Calculated properties

At the transition-state theory on r2SCAN+rVV10 level, the reaction [C4H9S]* + ZnEt2 → Et* + [C4H9S]ZnEt (ZnEt2 = diethylzinc) at a full inhibitor layer of butanethiol (bound by BuSH → C4H9S* + ½ H2; 5.9 per nm²) on bare Mo(110) (1.54 nm² cell, gas at 10 Pa) (remark: not checked against measurements; from a constrained structure, not a true saddle; the products lie above the transition state; the top may be a constrained point on the way into the layer; with estimated vibrations) shows a log₁₀ of the net reaction rate per surface site (s⁻¹) at 150 °C, side reactions ignored of -28.0, a log₁₀ of the net reaction rate per surface site (s⁻¹) at 250 °C, side reactions ignored of -21.7 and a log₁₀ of the net reaction rate per surface site (s⁻¹) at 350 °C, side reactions ignored of -17.5.
According to transition-state theory on rev-vdW-DF2//r2SCAN+rVV10, the reaction MoO2(acac)2 → MoO2(acac)* + acac* (opening one of the surface's Si-Si bonds; MoO2(acac)2 = bis(acetylacetonato)dioxomolybdenum) on H-passivated Si(100)-2×1 with each dimer atom bonded to one H (2.36 nm² supercell, gas pressure 10 Pa) (remark: this method missed its lab check on sticking probabilities; a higher saddle may lie on the way; an unconfirmed saddle; other bonds change too; the product can fall back, so it assumes a further step that takes 1 s; with estimated vibrations) has a log₁₀ of the net reaction rate per surface site (s⁻¹) at 150 °C, side reactions ignored of -14.0, a log₁₀ of the net reaction rate per surface site (s⁻¹) at 250 °C, side reactions ignored of -14.1, a log₁₀ of the net reaction rate per surface site (s⁻¹) at 350 °C, side reactions ignored of -14.3 and a log₁₀ of the net reaction rate per surface site (s⁻¹) at 450 °C, side reactions ignored of -14.4.
According to transition-state theory on optB88-vdW//r2SCAN+rVV10, the reaction [C4H7O2]* + Ru(EtCp)2 → EtCp* + [C4H7O2]Ru(EtCp)* (Ru(EtCp)2 = bis(ethylcyclopentadienyl)ruthenium) at a full inhibitor layer of butanoic acid (bound by nPrCOOH → C4H7O2* + ½ H2; 5.6 per nm²) on pristine (100) surface of TiN (1.78 nm² supercell, gas pressure 10 Pa) (remark: not checked against measurements; from a constrained structure, not a true saddle; the final products' energy is unknown; with estimated vibrations) has a log₁₀ of the net reaction rate per surface site (s⁻¹) at 150 °C, side reactions ignored of -87.7, a log₁₀ of the net reaction rate per surface site (s⁻¹) at 250 °C, side reactions ignored of -71.1 and a log₁₀ of the net reaction rate per surface site (s⁻¹) at 350 °C, side reactions ignored of -59.8.
According to transition-state theory on HSE06-D3(BJ)//r2SCAN+rVV10, the reaction [C3H7O]* + Hf(NMe2)4 → NMe2* + [C3H7O]Hf(NMe2)3 (Hf(NMe2)4 = tetrakis(dimethylamido)hafnium) at a full inhibitor layer of isopropanol (bound by iPrOH + OH* → C3H7O* + H2O; 5.0 per nm²), less one molecule per cell, on amorphous HfO2 with 6.7 OH per 100 Å² of surface (1.19 nm² supercell, gas pressure 10 Pa) (remark: not checked against measurements; an unconfirmed saddle; one patch of a glass that a learned potential made; with estimated vibrations) has a log₁₀ of the net reaction rate per surface site (s⁻¹) at 150 °C, side reactions ignored of -38.0, a log₁₀ of the net reaction rate per surface site (s⁻¹) at 250 °C, side reactions ignored of -32.2 and a log₁₀ of the net reaction rate per surface site (s⁻¹) at 350 °C, side reactions ignored of -28.2.
At the transition-state theory on ωB97M-V//r2SCAN+rVV10 level, the reaction [C4H9S]* + Zr(NMe2)4 → NMe2* + [C4H9S]Zr(NMe2)3 (Zr(NMe2)4 = tetrakis(dimethylamido)zirconium) at a full inhibitor layer of butanethiol (bound by BuSH + OH* → C4H9S* + H2O; 3.0 per nm²), less one molecule per cell, on monoclinic ZrO2(-111), hydroxylated (4.5 bridging OH per nm²) (1.33 nm² supercell, gas pressure 10 Pa) (remark: not checked against measurements; no saddle was found; the adsorbed product is only the whole precursor, with a bridging ligand; the products lie above the transition state; with estimated vibrations) shows a log₁₀ of the net reaction rate per surface site (s⁻¹) at 150 °C, side reactions ignored of -3.5, a log₁₀ of the net reaction rate per surface site (s⁻¹) at 250 °C, side reactions ignored of -2.1 and a log₁₀ of the net reaction rate per surface site (s⁻¹) at 350 °C, side reactions ignored of -1.2.
At the transition-state theory on r2SCAN+rVV10 level, the reaction MoCl5 → MoCl4* + Cl* at a full inhibitor layer of butanal (bound by butanal → C4H7O* + ½ H2; 4.0 per nm²), less one molecule per cell, on W(110) (clean surface) (1.48 nm² supercell, gas pressure 10 Pa) (remark: not checked against measurements; other bonds change too; the inhibitors move aside, over an unknown barrier; the product can fall back, so it assumes a further step that takes 1 s; with estimated vibrations) shows a log₁₀ of the net reaction rate per surface site (s⁻¹) at 250 °C, side reactions ignored of -7.2, a log₁₀ of the net reaction rate per surface site (s⁻¹) at 400 °C, side reactions ignored of -5.4 and a log₁₀ of the net reaction rate per surface site (s⁻¹) at 550 °C, side reactions ignored of -4.2.
At the transition-state theory on optB88-vdW//r2SCAN+rVV10 level, the reaction Ru(tmm)(CO)3 → C7H5O3Ru* + H* (by C-H scission; Ru(tmm)(CO)3 = tricarbonyl(trimethylenemethane)ruthenium) at a full inhibitor layer of butanal (bound by butanal → C4H7O* + ½ H2; 6.1 per nm²), less one molecule per cell, on Co(0001) (clean surface) (1.47 nm² supercell, gas pressure 10 Pa) (remark: not checked against measurements; an unconfirmed saddle; assumes that the H is carried off; the inhibitors move aside, over an unknown barrier; the reference layer relaxed to a lower form; the top may be a constrained point on the way into the layer; with estimated vibrations) shows a log₁₀ of the net reaction rate per surface site (s⁻¹) at 150 °C, side reactions ignored of -19.0, a log₁₀ of the net reaction rate per surface site (s⁻¹) at 250 °C, side reactions ignored of -15.6 and a log₁₀ of the net reaction rate per surface site (s⁻¹) at 350 °C, side reactions ignored of -13.3.
According to transition-state theory on ωB97M-V//r2SCAN+rVV10, the reaction O-H* + Hf(NMe2)4 → O-Hf(NMe2)3* + HNMe2 (Hf(NMe2)4 = tetrakis(dimethylamido)hafnium) at a full inhibitor layer of (dimethylamino)trimethylsilane (bound by SiMe3(NMe2) + H* → SiC3H9* + C2H7N; 3.3 per nm²), less one molecule per cell, on Si0.5Ge0.5(100) surface with each dimer's Si bearing OH and its Ge bearing H, on alternate sides of the dimer row (1.22 nm² supercell, gas pressure 10 Pa) (remark: not checked against measurements; from a constrained structure, not a true saddle; one random arrangement of the alloy; with estimated vibrations) has a log₁₀ of the net reaction rate per surface site (s⁻¹) at 150 °C, side reactions ignored of 0.8, a log₁₀ of the net reaction rate per surface site (s⁻¹) at 250 °C, side reactions ignored of -0.6 and a log₁₀ of the net reaction rate per surface site (s⁻¹) at 350 °C, side reactions ignored of -1.6.